Calculated properties

Formula	Symmetry	System	Method	Remark	Solute–vacancy binding energy (positive = attractive) [eV]
titanium tantalum nitride TiTaN2	I4_1/amd	silver diffusion via vacancies, alloy with ordered site occupancy, diffusing atom at a N lattice site, forming a pair with a missing N atom	RPBE on r2SCAN geometries	not checked against measurements	0.48
titanium disilicide (TiSi2)	Cmcm	calcium diffusion via vacancies, on the Si site, paired with a V_Si, axes a < c < b	r²SCAN	not checked against measurements	1.40
titanium carbide (TiC)	Fm-3m	iron diffusion via vacancies, occupying the Ti lattice site, associated with a missing Ti atom	RPBE on r2SCAN geometries	not checked against measurements	0.74
intermetallic Ni2Al3	P-3m1	cobalt diffusion via vacancies, occupying the Al lattice site, associated with a missing Al atom	PBEsol on r2SCAN geometries	not checked against measurements; the host rearranges differently round the pair and the lone vacancy; in the lowest pair an atom of Ni has filled the Al vacancy and left its own site empty	0.54
ruthenium aluminide (RuAl)	Pm-3m	cadmium diffusion via vacancies, occupying the Al lattice site, associated with a missing Al atom	RPBE on r2SCAN geometries	not checked against measurements; a structure wasn't relaxed in its final electronic state; the vacancy wasn't relaxed in its final electronic state; in the lowest pair an atom of Ru has filled the Al vacancy and left its own site empty	0.56
molybdenum disilicide (MoSi2)	I4/mmm	lanthanum diffusion via vacancies, occupying the Si lattice site, associated with a missing Si atom	r²SCAN	not checked against measurements; may not be converged with the cell's size	2.45
rhodium silicide (RhSi)	Pnma	lanthanum diffusion via vacancies, Si sublattice, paired with V_Si, lattice parameters b < a < c	PBEsol on r2SCAN geometries	not checked against measurements; may not be converged with the cell's size; the host rearranges differently round the pair and the lone vacancy	2.02
platinum dialuminide (PtAl2)	Fm-3m	palladium diffusion via vacancies, occupying the Al lattice site, associated with a missing Al atom	PBEsol on r2SCAN geometries	not checked against measurements	0.58
tantalum aluminum carbide Ta2AlC	P6_3/mmc	lanthanum diffusion via vacancies, occupying the Al lattice site, associated with a missing Al atom	RPBE on r2SCAN geometries	not checked against measurements; the host rearranges differently round the pair and the lone vacancy; in the lowest pair an atom of Ta has filled the Al vacancy and left its own site empty	0.89
zirconium diboride (ZrB2)	P6/mmm	palladium diffusion via vacancies, occupying the Zr lattice site, associated with a missing Zr atom	optB86b-vdW on r2SCAN geometries	not checked against measurements; may not be converged with the cell's size	0.23
vanadium nitride (VN)	P-6m2	rhodium diffusion via vacancies, occupying the V lattice site, associated with a missing V atom	RPBE on r2SCAN geometries	not checked against measurements	0.70
intermetallic IrAl	Pm-3m	magnesium diffusion via vacancies, occupying the Al lattice site, associated with a missing Al atom	RPBE on r2SCAN geometries	not checked against measurements	-0.11
intermetallic RuTi	Pm-3m	tantalum diffusion via vacancies, Ta substituting for Ru together with an Ru vacancy as the initial state, whose lowest-energy solute-vacancy complex places Ta on an Ti site	RPBE on r2SCAN geometries	not checked against measurements; the host rearranges differently round the pair and the lone vacancy	-0.26
hafnium nitride (HfN)	Fm-3m	tin diffusion via vacancies, occupying the N lattice site, associated with a missing N atom	PBEsol on r2SCAN geometries	not checked against measurements	0.30
tungsten disilicide (WSi2)	I4/mmm	antimony diffusion via vacancies, occupying the Si lattice site, associated with a missing Si atom	RPBE on r2SCAN geometries	not checked against measurements; may not be converged with the cell's size	1.00
niobium carbide (NbC)	Fm-3m	platinum diffusion via vacancies, occupying the C lattice site, associated with a missing C atom	RPBE on r2SCAN geometries	not checked against measurements; the ideal crystal is unstable in this method	0.02
TaN	P-6m2	Bi migration by the vacancy mechanism, on N's site, paired with a vacancy of N	PBEsol on r2SCAN geometries	not checked against measurements; a structure wasn't relaxed in its final electronic state	0.53
cobalt disilicide (CoSi2)	Fm-3m	iridium diffusion via vacancies, occupying the Co lattice site, associated with a missing Co atom	PBEsol on r2SCAN geometries	not checked against measurements	0.01